First-principles data

When the Br interstitial (Brᵢ) in trinickel silicide in Pm-3m (most stable site, Br takes a site of Si and pushes that atom out, Br next to 10 Ni, one Si atom moved from its own site to a site of Ni, host Ni displaced off the lattice sites, Br taken from HBr with release of H2) is calculated with r2SCAN+rVV10 on rescaled r2SCAN geometries (remark: not checked against measurements; the small cell strains the interstitial, raising its energy), the solution energy without ZPE correction is 8.25 eV and the E_sol incl. r2SCAN ZPE is 8.26 eV.